Computed values

trigonal Ga₂Pd₂Sc (P3̄m1) was studied in DFT-HSE06, where its calculated energy gap equals 0.00 eV.
Within CAM-B3LYP, hexagonal ZnS (zinc sulfide) (P6₃mc) (+1% uniaxial strain along [1-100]) is found to have a calculated energy gap of 5.96 eV. Experiment gives unstrained ZnS (phase not stated) a band gap of 3.6 eV (300 K).
LiTaIrAl (F-43m) (at 4 GPa) was studied in DFT-r2SCAN, where its lattice constant a equals 6.087 Å, its crystal density equals 11.99 g/cm³, its average nearest-neighbour interatomic distance equals 2.636 Å, its minimum first-shell coordination distance d_min of Li equals 2.636 Å, its maximum first-shell Li–neighbour separation r_max equals 2.636 Å and its ΔV/V_0 equals -1.985 %.
Within DFT-PBEsol, cubic Cd₂MgNd (Fm3̄m) is found to have an average DOS within approximately ±0.4 eV of the Fermi level of 1.796 states/eV per atom, a spin polarization P close to the Fermi level of 76.14 %, a max. atomic spin moment m_s of 3.339 μB and an enthalpy of mixing ΔH_mix from the Fm3̄m end members Mg₃Nd and Cd₃Nd of -84.93 meV/atom.
monoclinic Eu₄O₄SSe (C2/m) was studied in DFT-r2SCAN, where its net magnetic moment μ equals 2.40 μ_B/atom.
Within DFT-PBEsol, monoclinic Ta₂O₅ (tantalum pentoxide) (C2/m) (+2% biaxial strain in the (100) plane, other dimensions held) is found to have an energy relative to the unstrained structure of 8.511 meV/atom and an avg. in-plane stress (+ = tension) of 3.703 GPa.
Within HISS+SOC, trigonal MoSSe₃Sn (P3m1) is found to have a calculated energy gap of 0.00 eV.
Within PET-OMat-S (machine-learned potential), orthorhombic Cu₂NiSc₃ (Cmmm) (+1.5% biaxial strain in the (001) plane) is found to have a V/N of 16.9 Å^3/atom.
trigonal Cu₈NiTi₃ (P3̄m1) was studied in BEEF-vdW, where its average DOS within approximately ±0.4 eV of the Fermi level equals 0.757 states/eV per atom.
B19 MoRh (Pmma) was studied in DFT-HSE06, where its V/N equals 14.2 Å^3/atom.
cubic Ba₂CrO₆Sb (Fm3̄m) (+0.75% biaxial strain in the (111) plane) was studied in PBE0, where its max. atomic spin moment m_s equals 2.629 μB, its energy relative to the unstrained structure equals 1.630 meV/atom and its avg. in-plane stress (+ = tension) equals 2.656 GPa.
cubic Ge₃P₄ (P4̄3m) was studied in DFT-PBEsol, where its lowest ω_opt(Γ) (< 0 if imaginary) equals 96.80 cm⁻¹.
Within PET-MAD-S 1.6 (machine-learned potential), TiV3In2C2 (P3m1) is found to have a shear modulus (VRH average) of 88.35 GPa, a modulus of elasticity (Hill average) of 216.8 GPa, a C11 of 248.9 GPa, a C12 of 76.91 GPa, a C13 of 75.97 GPa and a C33 of 236.8 GPa.
Within DFT-PBEsol, orthorhombic AuPd₃ (Pmm2) is found to have an average DOS within approximately ±0.2 eV of the Fermi level of 1.708 states/eV per atom, an intraband plasma frequency ω_p (isotropic average) of 4.917 eV, a mean ρ_0 × λ over crystal directions of 6.568 10⁻¹⁶ Ω m² and a total-energy difference E − E_Pm3̄m of 47.14 meV/atom.
monoclinic Rb₂ScSe₄Y (P2/m) (-1.2% uniaxial strain along [001]) was studied in AM05, where its V/N equals 28.5 Å^3/atom.
trigonal As₂GaIn₂Sb (P3m1) was studied in PET-MAD-S 1.6 (machine-learned potential), where its V/N equals 28.6 Å^3/atom.
FrInO2 (I-42d) (+2% uniaxial strain along [100]) was studied in DFT-PBEsol, where its V/N equals 21.3 Å^3/atom.
tetragonal BaEu₄Y (P4/mmm) was studied in DFT-PBEsol, where its V/N equals 38.9 Å^3/atom.
rhombohedral GeSc₂Te₄ (R3̄m) (+1% biaxial strain in the (0001) plane) was studied in r²SCAN+rVV10, where its lattice constant a equals 4.192 Å, its length of lattice vector c equals 40.66 Å, its crystal density equals 5.417 g/cm³, its average nearest-neighbour interatomic distance equals 2.897 Å, its minimum first-shell coordination distance d_min of Te equals 2.840 Å and its maximum first-shell Te–neighbour separation r_max equals 3.078 Å.
Within DFT-r2SCAN, tetragonal Al₂Hf₂Ni₃Zn (P4̄m2) is found to have an average DOS within approximately ±0.2 eV of the Fermi level of 0.455 states/eV per atom.
Within DFT-HSE06, orthorhombic Al₃As₄Ga₅Sb₄ (Amm2) is found to have a highest phonon frequency at q = 0 for the cell used in the calculation of 350.7 cm⁻¹ and an enthalpy of mixing ΔH_mix from the Amm2 end members Ga₅Al₃Sb₈ and Ga₅Al₃As₈ of 35.27 meV/atom.
hexagonal Cu₂GaZr (P6₃/mmc) was studied in MACE-MPA-0 (machine-learned potential), where its lowest ω_opt(Γ) (< 0 if imaginary) equals 88.32 cm⁻¹.
Within DFT-PBEsol, trigonal Al₃AsSb₂ (P3m1) (remark: without LO-TO splitting) is found to have a top zone-centre optical mode of 354 cm⁻¹.
Within DFT-HSE06, trigonal Mg₂Se₅TeZn₄ (P3m1) is found to have a calculated minimum direct band gap of 1.636 eV and a directionally averaged hole effective mass (harmonic mean) of 0.342 m₀.